Calculated properties

Calculations on an O atom (bonded to 2 In, 1 Ga and 1 Zn; 2.78 Å from the defect) at an O vacancy holding two H (charge +2; as one H on metal and a hydroxyl; the missing O was bonded to 2 In and 2 Zn; nearest metals In at 2.1 Å, In at 2.2 Å, Zn at 2.6 Å, Zn at 3.1 Å and Zn at 3.2 Å) in amorphous phase of In-Ga-Zn-O with 2:1:3 cation stoichiometry with r2SCAN (remark: such values missed their lab check; a learned potential made the glass) yield a ¹⁷O quadrupole coupling constant (C_Q) of -2.48 MHz and an asymmetry parameter of the nuclear quadrupole interaction of 0.76.
With LAK with a full core hole on r2SCAN geometries, we obtain for an O atom (neighbours Ga at 1.83 Å (which has 4 O), Ga at 1.90 Å (4 O), Zn at 1.95 Å (4 O)) in amorphous gallium-zinc oxide (5:1 Ga:Zn) (quenched sample no. 7, free of defects, convolved with a 1 eV broadening function, energies calibrated on the observed peak of ZnO) (remark: not checked against measurements; a learned potential made the glass) an O K-edge peak absorption cross section (single peak) of 1.12 Mb.